* monoclinic ZrO2, (100) face, 10.1 Å film: PBE0@PBE ionisation energy 8.82 eV